HSE06 on r2SCAN geometries predicts that an O atom (bonded to 1 In and 3 Zn; 3.52 Å from the defect) at an O vacancy with one H 2.2 Å away (charge -1; as H on metal; the missing O was bonded to 1 In, 1 Ga and 1 Zn; the metals nearest to the vacant site are In at 1.6 Å, Ga at 1.7 Å, Zn at 2.5 Å, Zn at 2.7 Å and Ga at 3.7 Å) in amorphous InGaZnO4 (remark: such values missed their lab check; a learned potential made the glass; metals trap two of the electrons, and in HSE06 such forms are almost never as stable as charge +1) has a C_Q(¹⁷O) of 1.54 MHz. rev-vdW-DF2 predicts that the band of the symmetric Ge-F stretch of F bonded to two Ge (6 modes per cell) on fluorinated rutile GeO2(110), with 5.6 terminal F and 5.6 bridging F per nm² (1.1 nm² cell) (remark: such values missed their lab check in r2SCAN+rVV10) has a harmonic vibrational frequency (intensity-weighted average) of 515 cm^-1. r²SCAN gives an O atom (bonded to 5 Zn; 3.70 Å from the defect) at interstitial H (charge -1; as a hydroxyl; nearest metals Ga at 2.4 Å, Zn at 2.6 Å, Zn at 2.7 Å, Zn at 2.8 Å and Zn at 2.8 Å) in a-Ga-Zn-O (cation ratio Ga:Zn = 1:5) (remark: not checked against measurements; a learned potential made the glass; metals trap two of the electrons, and in HSE06 such forms are almost never as stable as charge +1; includes a lasting rearrangement of the glass; without the cell's charged background, about 0.2 eV higher per unit of positive charge; with the core hole its sign may differ) an O 1s BE shift (initial state only) vs. mean O BE of the defect-free film of -0.46 eV and a defect-induced initial-state shift in the O 1s binding energy of the same atom of -0.18 eV. r2SCAN on HSE06 geometries gives a Nb_Ga center in GaP (gallium phosphide) (charge +1, spin 1/2, about D2d symmetry) a summed spin population Σρ(Ga) of 0.13 electrons, a summed spin population Σρ(Nb) of 0.79 electrons and a summed spin population Σρ(P) of 0.07 electrons. HSE06 predicts that a Cr_La center in hexagonal lanthanum oxide [P3̄m1] (net spin 1 μB at charge +4 and 0 μB at charge +3) (remark: an unsure charge correction; the host also self-traps holes; such energies were too low in their lab check) has a vertical photoionization energy for hole emission from charge state +4 of 1.43 eV. r2SCAN+rVV10 predicts that WF₆ adsorbate on hydroxylated α-phase Al₂O₃(11̄02) with surface densities of 4.1 nm⁻² terminal OH and 4.1 nm⁻² bridging OH (coverage 0.82 per nm², intact) (remark: a bond of the surface opens) has a d_min(F_ads-Al_surf) of 1.85 Å, a d_min(W_ads-O_surf) of 1.85 Å and a largest change in W–F bond distance upon adsorption of 0.274 Å. RPBE//r2SCAN+rVV10 gives the reaction Ga* + NH3(g) → Ga(NH3)* at a top Ga atom (originally bonded to 5 F) on amorphous GaF₃ model (1.39 nm² cell) (remark: not checked against measurements; one site of one small amorphous model) a reaction energy of the ligand uptake step of -0.74 eV. HSE06-D3(BJ)//r2SCAN+rVV10 with a CCSD(T) cluster correction gives the etch step (*NH)SiF3 + HF(g) + H2O(g) → *NH2 + H2O(g) + SiF4(g) (HF breaking the last Si-N back bond, with H2O as the proton's relay) on α-cristobalite SiO₂(101) surface with 4.9 single silanols/nm² (1.63 nm² cell) (remark: r2SCAN+rVV10 missed its lab check on barriers; a lower path may exist; the reference surface relaxed to a lower form) a barrier height relative to the separated reactants of 0.00 eV. r²SCAN predicts that WC (tungsten carbide) [P6̄m2] (WC-type structure, in tension along [10-11], other stresses relaxed) has a [1̄21̄0] lateral strain at a longitudinal tensile strain of 1% of -0.3 %, a [1̄21̄0] lateral strain at a longitudinal tensile strain of 2.5% of -0.6 %, a [1̄21̄0] lateral strain at a longitudinal tensile strain of 5% of -1.1 %, a [1̄21̄0] lateral strain at a longitudinal tensile strain of 7.5% of -1.5 %, a [1̄21̄0] lateral strain at a longitudinal tensile strain of 10% of -1.8 % and a [1̄21̄0] lateral strain at a longitudinal tensile strain of 12.5% of -2.1 %. r2SCAN+rVV10//rev-vdW-DF2 gives SiI₂OC(CH₃)(CHC(CH₃)(O))(ads) → acac(ads) + SiI₂(ads) on NiSi(010) with Ni/Si termination (axes b < a < c) (acac: acetylacetonate) (remark: not checked against measurements) a reaction energy E_rxn, non-interacting separate adsorbates of -1.06 eV. r²SCAN predicts that an In atom (bonded to 5 O; 2.47 Å from the defect) at interstitial H (charge -1; as a hydroxyl; nearest metals In at 2.3 Å, Zn at 2.4 Å, In at 2.5 Å, In at 2.7 Å and In at 2.9 Å) in amorphous oxide with a metal composition of In:Ga:Zn = 10:1:1 (remark: such values missed their lab check, which had only other elements; a learned potential made the glass; it may ionize in a larger cell; metals trap two of the electrons, and in HSE06 such forms are almost never as stable as charge +1; includes a lasting rearrangement of the glass) has a C_Q (e²qQ/h) of ¹¹⁵In of -68 MHz and a quadrupolar asymmetry of 0.42. HSE06 at r2SCAN's lattice predicts that F_O–Hᵢ in C-type yttrium oxide (charge 0, C1 symmetry) has a shortest defect bond length d_H-Y from a single-k-point calculation in the 80-site supercell of 2.180 Å and a mean F–Y distance over 2 neighbors of the defect F atom in a 80-site cell with one k-point of 2.374 Å. PBE0-D3(BJ) on r2SCAN+rVV10 geometries gives the reaction Na-O + HF → Na-F + H-O of one molecule with one Na-O bond in amorphous-phase Na₂Si₂O₅ (at one 2.39 Å bond picked as typical, with the attacked Na bonded to 4 O, and the leaving O to 1 Si and 5 Na at angles of 80°, 81°, 105°, 117° and 155° to the bond) (remark: a learned potential made the glass; the molecule falls apart with no barrier) a calculated product-state energy gap of the cell at the Gamma point of 6.09 eV. r²SCAN predicts that an O vacancy near the interface of SiO₂ on Si₀.₅Ge₀.₅(001) strained to Si (0.9 Å into the Si0.5Ge0.5 from interface 1, total charge 0, reaction: Si-Si + HCl → Si-Cl + H-Si) (remark: one path at one site in one model; only H's modes are counted; not checked against measurements) has a zero-point energy correction to the forward activation energy, with hydrogen of -0.103 eV, a zero-point vibrational energy (ZPVE) correction to the forward barrier height, deuterium case of -0.073 eV, a ZPE(transition state) − ZPE(final state) for hydrogen of -0.108 eV, a ZPE(transition state) − ZPE(final state) for deuterium of -0.076 eV, a ΔZPE of reaction for H of 0.005 eV and a zero-point energy contribution to ΔE of reaction, with deuterium of 0.003 eV. r²SCAN gives interstitial Ga in amorphous Al₃O₃N (charge 0, mean over cells' lowest sites) (remark: a learned potential made the glass; charge or spin leaves the guest in some cells) a Ga Bader charge of 0.35 e and a total spin moment of the cell of 1 μ_B. r2SCAN+rVV10 predicts that a bilayer of H-WSTe (Te-W-S from the bottom) on H-WSTe (S-W-Te from the bottom) with its upper layer shifted 1/6 of the cell's long diagonal from AbA AcA stacking (sites lettered from the bottom, anions in capitals, AbA BaB is at 1/3) (remark: not checked against measurements) has a relative stacking energy (AbA BaB set to zero) of 51.62 meV per unit cell and a vertical distance between the nearest atomic planes of adjacent layers of 3.992 Å.